* WO3 (space group P21/c), +3.6% shear strain between [001] and [010]: r2SCAN softest optical mode frequency at q = 0 (negative if unstable) 52.24 cm-1
* BaAgO2 (space group #65): MACE-MPA-0 (machine-learned potential) highest zone-center phonon frequency of the computed cell 408.0 cm-1
* LiSeO3F (space group #12): rVV10 (remark: without LO-TO splitting) top zone-centre optical mode 925 cm-1
* Ta6AlSn (space group #200): LDA near-Fermi-level density of states (DOS, window half-width ≈ 0.2 eV) 1.347 states/eV per atom
* HfRhSi2 (space group #31), on the lattice of HfNiSi2: HSE06 calculated E_gap 0.00 eV
* Zr3NiAgCuAl3 (space group #174): EAM (force field) G_VRH 17.24 GPa, VRH-averaged elastic modulus E 49.02 GPa, C11 116.6 GPa, C12 90.25 GPa, C13 109.5 GPa, C33 128.2 GPa
* BaCdOPo (space group #186), +0.75% biaxial strain in the (10-10) plane: PBEsol softest optical mode frequency at q = 0 (negative if unstable) 27.76 cm-1
* Hf4PtPd (space group #123), -2.4% uniaxial strain along [001]: PET-OMAD-S (machine-learned potential) mean atomic volume 18.8 Å^3/atom
* ZrMoAl6 (space group #123): r2SCAN unit cell dimension a 3.857 Å, lattice constant c 8.614 Å, crystallographic density D_x 4.524 g/cm^3, mean nearest-neighbour (NN) spacing 2.727 Å
* ZnN6 (space group #5), -2.4% biaxial strain in the (001) plane, other dimensions held: optB88-vdW calculated E_gap 3.44 eV
* SnBi4O7 (space group P-3m1): HLE17 calculated E_gap 0.39 eV
* ordered Cd0.5Zn0.5S (space group #160), +1.5% shear strain between [0001] and [11-20]: HISS calculated E_gap 2.91 eV
* HfPd (space group #63): r2SCAN+SOC mean atomic volume 18.5 Å^3/atom
* Au2HPS4 (space group #1), +2% biaxial strain in the (001) plane: r2SCAN longest H bond length in the first coordination shell 1.352 Å, out-of-plane strain normal to (001) -0.995 %
* Li2CdTiO4 (space group #82): PBEsol C33 110.3 GPa, C44 41.19 GPa, highest zone-center phonon frequency of the computed cell 718.1 cm-1, Poisson's ratio (Hill) 0.327, v_L (polycrystal) 5.272 km/s, isotropic aggregate V_S 2.672 km/s
* Al4NP3 (space group #38), at 12 GPa: WC mean atomic volume 15.9 Å^3/atom